Crystal	Space group	Case	Method	Remark	Result
gas-phase dissociation As(OMe)2⁻ → As(OMe) + OCH3⁻	-	-	ωB97M-V//ωB97X-D3(BJ)	not checked against measurements	dissociation energy (T = 0 K) 2.49 eV
Ge(100)-(2×1), with one OH and one H on each dimer, and every OH on the same side of the row	-	Hf atom (in C9H24HfN3; bonded to 3 N, and to O of the surface) of the adsorbed product of the step O-H* + Hf(NEtMe)4 → O-Hf(NEtMe)3* + HNEtMe, coverage 0.78 per nm²	r²SCAN on r²SCAN+rVV10 geometries	the product may have lower forms	ground-state partial charge on Hf from Bader analysis 2.38 e; Hf Bader charge (core-hole state, incl. hole charge) 2.39 e; core-hole-induced increase in the adsorbate's Bader electron count (overestimates CT) 0.26
interstitial H near the interface of SiO2 on the polar faces of 4H-SiC	-	2.0 Å into the amorphous SiO2 from interface 2, the C face, (000-1), of 4H-SiC against SiO2, bonded to 1 O at charge +1, bonded to 1 C at charge -1, Fermi level at the VBM of 4H-SiC, against H2 molecules	HISS	one site in one model; not checked against measurements	E_f (q = +1) -1.12 eV
hydroxylated monoclinic HfO2(-111), with 2.3 terminal OH and 2.3 bridging OH per nm²	-	C atom (bonded to F and 2 C, and to Hf of the surface) of intact adsorbed hexafluorobutadiene, coverage 0.76 per nm²	r²SCAN+rVV10	a bond of the surface opens	C–F bond length 1.42 angstrom; shortest C–C bond length 1.47 angstrom; maximum C–C bond length 1.55 angstrom; C(adsorbate)-Hf(surface) bond distance 2.37 angstrom; height z (z = 0 at the top heavy atom of the adsorbate-free surface) 0.8 angstrom
InGaZnO4 with an amorphous structure	-	Zn atom (bonded to 5 O; to 4 O without the defect; 3.71 Å from the defect) at an O vacancy holding one H (charge -1; as H on metal; the missing O was bonded to 1 In and 2 Ga; nearest metals Ga at 1.5 Å, Zn at 1.6 Å, Zn at 2.3 Å, Ga at 2.5 Å and Ga at 3.0 Å)	LAK on r²SCAN geometries	such values missed their lab check; a learned potential made the glass; metals trap two of the electrons, and in HSE06 such forms are almost never as stable as charge +1	⁶⁷Zn NQCC (C_Q) 21.3 MHz
the reaction NH2NH* → NHNH* + H* on Ru(10-15)	-	-	harmonic transition-state theory on RPBE//rev-vdW-DF2	-	decadic logarithm of the forward rate coefficient in s⁻¹ at 200 °C 4.5; decadic logarithm of the forward rate coefficient in s⁻¹ at 300 °C 6.0; decadic logarithm of the forward rate coefficient in s⁻¹ at 400 °C 7.1; log10 of the backward rate constant in site⁻¹ s⁻¹ at 300 °C and unit coverages 2.0
F_i at the Σ9(221)[1-10] STGB in RuAl (CsCl type)	-	1.25 solute atoms per nm²	PBEsol + Landauer transport	the same calculation in r2SCAN missed its lab check on pure metals' clean boundaries; may not be converged	additional specific resistance due to the solute 0.171 fΩ m²; resistance-area product 0.990 fΩ m²; electron reflection coefficient R (mean) 57.7 %; ballistic Landauer conductance per unit area 0.5827 ×10¹⁵ S/m²
GaN	-	Mg(Ga), charge -1, no free-carrier scattering, 1e20 defects/cm³, averaged over directions	r²SCAN + T-matrix and Boltzmann transport	this method missed its lab check on dopants that give free carriers	lattice thermal conductivity at room temperature with defect scattering from the mass difference only 174 W/(m K)
AlN	-	N(i)–H(i) pair, charge -2, atom: Al with 1 H at 1.76 Å and 4 N at 1.79 to 1.98 Å, 1.8 Å from the defect	r²SCAN ΔSCF	such values missed their lab check, which had only other elements	Al 2p core-level shift relative to the perfect crystal -1.73 eV; Al 2p initial-state CLS vs. defect-free bulk -1.61 eV; final-state relaxation contribution to the Al 2p BE shift from the perfect-lattice value -0.12 eV
GeSb3Zr5	P6_3/mcm	r2SCAN structure	r²SCAN with spin–orbit coupling + Boltzmann transport with a constant relaxation time	the same calculation in r2SCAN missed its lab check on Hall coefficients for a constant mean free path	ordinary Hall effect (OHE) coefficient in a weak a-axis magnetic field at 295 K (negative for electrons) -23.0 ×10⁻¹⁰ m³/C; weak-field ordinary Hall constant at 295 K for a c-axis field (positive if hole-like) -10.0 ×10⁻¹⁰ m³/C; low-field ordinary Hall constant at 295 K, averaged over field directions (positive if hole-like) -18.7 ×10⁻¹⁰ m³/C
amorphous HfO2 on amorphous In3GaZn2O8	-	In atom (bonded to 5 O at 2.06 to 2.20 Å; 2.6 Å from the defect's centre; 3.2 Å into the amorphous In3GaZn2O8 from the interface) at N on O's site with added H (charge +3; spin moment 1 μB; 1.8 Å into the amorphous In3GaZn2O8 from the interface) in a stack	PBEsol ΔSCF on HSE06 geometries	atoms' shifts narrowly missed their lab check; one small model of the interface; includes a wider rearrangement of the stack; atoms move off their sites; a lower structure may be missing	initial-state term of the In 3d XPS chemical shift, measured from the mean peak position within the amorphous In3GaZn2O8 layer of the model without the defect 0.47 eV; ΔBE(In 3d), final-state component, w.r.t. avg. BE inside defect-free a-In3GaZn2O8 -0.01 eV
[Ta(HCO3)(OH)4(H2O)](aq)	-	distorted octahedral, singlet, ligand bound by 1 O, protonated at O; ligand, in any protonation state: carbonate	B3LYP-D4/C-PCM with no outer waters	-	internuclear distance between the most positively charged H and the O bonded to it 0.972 angstrom; zero-point energy 274.3 kJ/mol; Ta coordination number 6